DFT results

Task: estimate the HSE06 result for orthorhombic SSeSi (space group I212121, No. 24).
Answer: calculated band-gap energy 3.6 eV

Task: estimate the LDA (VWN) result for TaNbMo3 (space group R3m).
Answer: calculated band-gap energy 0.0 eV

Q: What does SCAN give for monoclinic Al2Nb2VW (space group C2/m, No. 12)?
A: The calculated band-gap energy is 0.0 eV.

Task: estimate the LDA result for tetragonal CdF4Rb2 (space group I4/mmm, No. 139) (biaxial ε∥ = -0.8%, (001) plane).
Answer: calculated band-gap energy 3.7 eV

Q: What does MS1 give for B20 NiSi (space group P213)?
A: The calculated band-gap energy is 0.0 eV.
As measured, NiSi (Pnma) has a band gap of 0 eV (metallic, no gap).

Task: estimate the PBEsol result for rhombohedral NbO6Pb2Zr (space group R3m, No. 160).
Answer: calculated band-gap energy 0.0 eV

Q: What does HSE06 give for tetragonal FeGa2Te4 (space group P-42m, No. 111) (uniaxially strained by -2.4% along [001]) (remark: not the ground state)?
A: The calculated band-gap energy is 0.9 eV.

Task: estimate the MS-PBEl result for CaAgI5Br (space group P1).
Answer: calculated band-gap energy 0.0 eV

Q: What does HSE06 give for rhombohedral AsCuRb5Sb (space group R3m, No. 160)?
A: The calculated band-gap energy is 1.1 eV.

Task: estimate the HSE06 result for RbPN2 (space group Fd-3m).
Answer: calculated band-gap energy 4.3 eV

Q: What does optB88-vdW give for orthorhombic ordered Ta0.5Nb0.5B2 (space group Pmmm, No. 47) (superlattice with a 1 + 1 repeat)?
A: The calculated band-gap energy is 0.0 eV.

Q: What does PBE0 give for tetragonal HfS8Si2Ti (space group I-4m2, No. 119) (uniaxially strained by -2.25% along [100])?
A: The calculated band-gap energy is 2.6 eV.

Task: estimate the r²SCAN result for trigonal Mo3S5Te3Zr (space group P3m1, No. 156).
Answer: calculated band-gap energy 0.0 eV

Q: What does HSE06 give for tetragonal CaGeTe2 (space group P4/mmm, No. 123)?
A: The calculated band-gap energy is 1.1 eV.

Task: estimate the B3PW91 result for tetragonal B2NP (space group I-42d, No. 122) (biaxial ε∥ = -3.6%, (001) plane).
Answer: calculated band-gap energy 3.3 eV

Task: estimate the HSE06 result for Mg2PtCu (space group P4/mmm).
Answer: calculated band-gap energy 0.0 eV

Q: What does LDA (VWN) give for monoclinic CSn7 (space group Pm, No. 6)?
A: The calculated band-gap energy is 0.0 eV.

Task: estimate the TPSSh result for ScInN2 (space group P4/nmm).
Answer: calculated band-gap energy 1.2 eV

Task: estimate the HSE06 result for Zn3CdTe4 (space group Amm2).
Answer: calculated band-gap energy 2.0 eV

Q: What does PBE0 give for Al3BP4 (space group R3m)?
A: The calculated band-gap energy is 2.6 eV.

Task: estimate the HSE06 result for monoclinic Hg2SSe4TeZn4 (space group C2, No. 5).
Answer: calculated band-gap energy 1.3 eV

Q: What does r²SCAN+D3(BJ) give for HfSeH2 (space group R-3m) (-1% biaxial strain in the (0001) plane)?
A: The calculated band-gap energy is 0.9 eV.

Task: estimate the HISS+SOC result for monoclinic ZrSi2 (zirconium disilicide) (space group P21/m, No. 11).
Answer: calculated band-gap energy 0.0 eV
In experiments on ZrSi2 (Cmcm), the band gap is 0 eV (metallic, no gap).

Task: estimate the SCAN result for Ca2SSe (space group P4/mmm).
Answer: calculated band-gap energy 2.7 eV